First-principles data

Task: estimate the PET-OMat-S (machine-learned potential) result for Mn₂CoAl₂B₂ [Cmmm, No. 65].
Answer: isotropic shear modulus μ (Hill approximation) 127.1 GPa, polycrystalline Young's modulus (Hill) 314.3 GPa, Poisson's ratio ν_H in the Hill approximation 0.236, longitudinal sound velocity v_l (polycrystalline) 7.884 km/s, speed of sound (shear waves, polycrystal) 4.635 km/s and elastic-constant Debye temperature T_D 714.8 K

Task: estimate the DFT (PBEsol) result for a thin film exposing the (110) face of CoPtCuAl₅ (about 8 Å thick, with Ti for the outermost Al).
Answer: mean nearest-neighbour distance 2.534 Å, geometric thickness (center to center of the outermost atoms) 6.476 Å and minimum distance d_min from a substitution site to any atom in the rest of the slab 2.448 Å

Task: estimate the AM05 result for AuCu2AlS4 [I-42m].
Answer: DOS near E_F (about ±0.4 eV) 0.592 states/eV per atom

Q: What does mBEEF give for P on the S site (P_S) (site 3 of 3) in Hg₅ZnS₃Se₃ [P3m1, No. 156] (1 in 9) (remark: doubtful: it includes the strain energy of another functional's geometry)?
A: The substitutional energy is 1.54 eV.

Q: What does DFT (PBEsol) give for a neutral Mg-on-Al antisite in MgY3Pd2CuAl2 [Amm2] (36-atom cell, from the pure elements)?
A: The formation energy E_f is 0.70 eV.

Q: What does DFT (r2SCAN) give for the ordered Ta₀.₅Nb₀.₅W₀.₅Mo₀.₅ (110) surface [F4̄3m, No. 216] (4.5 Å film)?
A: The work function Φ is 4.56 eV.

Task: estimate the r²SCAN+SOC result for a neutral Zn-on-Ga antisite defect (Zn_Ga) in Ir₂ZnGa [P4/mmm, No. 123] (32-atom cell).
Answer: DOS near E_F (about ±0.4 eV) 0.346 states/eV per atom

Q: What does SG4 give for Mg₆AgAl [I4/mmm, No. 139] (remark: doubtful: it includes the strain energy of another functional's geometry)?
A: The heat of formation is -0.03 eV/atom.

Task: estimate the hybrid DFT (HSE06) result for the Pd₃AgCu₂ (101̄0) surface [P3̄m1, No. 164] (4.7 Å film) (remark: doubtful: the k-mesh, or the interpolation on it, may be too coarse).
Answer: DOS near E_F (about ±0.2 eV) 0.305 states/eV per atom

Task: estimate the MACE-MPA-0 (machine-learned potential) result for Cu₄CrFeSi₂Se₈ [Amm2, No. 38].
Answer: volume 21.9 Å3/atom

Task: estimate the DFT (r2SCAN) result for the (100) surface of SrRu2GeAs [I4mm] (6.3 Å film).
Answer: work function Φ 3.94 eV

Q: What does rVV10 give for P on the Se site (P_Se) (site 1 of 3) in ordered NbWS₂.₅Se₁.₅ [Pm, No. 6] (1 in 6)?
A: The DOS near E_F (about ±0.4 eV) is 0.576 states/eV per atom.

Task: estimate the hybrid DFT (HSE06) result for the RhCo (110) surface [P4mm, No. 99] (7.4 Å film).
Answer: calculated band-gap energy 0.00 eV

Q: What does DFT (PBEsol) give for a neutral vacant Li site (Vac_Li) in LiLuNiSn [F4̄3m, No. 216] (32-atom cell, from the pure elements)?
A: The formation energy E_f is 0.27 eV.

Task: estimate the HISS result for the Sc₄C₂F (112̄0) surface [R3̄m, No. 166] (4.9 Å film) (remark: doubtful: it includes the strain energy of another functional's geometry).
Answer: surface formation energy 1.86 J m⁻²

Task: estimate the SevenNet-l3i5 (machine-learned potential) result for MgYNi2Ga2 [P-3m1].
Answer: second-order elastic constant C44 26.89 GPa, Poisson's ratio ν_H in the Hill approximation 0.359, longitudinal sound velocity v_l (polycrystalline) 4.803 km/s, speed of sound (shear waves, polycrystal) 2.255 km/s and elastic-constant Debye temperature T_D 294.7 K

Q: What does HISS give for Sc on the Hf site (Sc_Hf) in ordered Hf₀.₅Ti₀.₅Te₂ [Imma, No. 74] (1 in 4)?
A: The DOS near E_F (about ±0.4 eV) is 0.162 states/eV per atom.

Q: What does r²SCAN+D3(BJ) give for the ZnInPS (112̄0) surface [R3m, No. 160] (16.0 Å film)?
A: The CBM depth below vacuum is 3.82 eV.

Q: What does HISS give for Mn₂Fe₂Co [R3m, No. 160]?
A: The calculated band-gap energy is 0.00 eV.

Q: What does hybrid DFT (HSE06) give for the (100) surface of BaMgAsF [P4/nmm] (10.9 Å film)?
A: The mean nearest-neighbour distance is 2.586 Å, the film thickness measured between the outermost atomic centers is 8.817 Å and the shortest interatomic contact is 2.499 Å.

Q: What does MS0 give for a thin film exposing the (001) face of Y₂NiSi₂ (about 9 Å thick (on the ordered crystal's own axes), with Lu for the outermost Y)?
A: The work function Φ is 3.31 eV.

Task: estimate the hybrid DFT (HSE06) result for a neutral vacant N site (Vac_N) in Zr₅N₂ [P1̄, No. 2] (28-atom cell).
Answer: DOS near E_F (about ±0.4 eV) 0.508 states/eV per atom

Q: What does DFT (LDA) give for TaCo₈ [I4/mmm, No. 139] (remark: doubtful: it includes the strain energy of another functional's geometry)?
A: The heat of formation is -0.03 eV/atom.

Q: What does DFT (PBEsol) give for Cr₆N₂AsP [I4̄2m, No. 121] (remark: doubtful)?
A: The heat of formation is -0.50 eV/atom.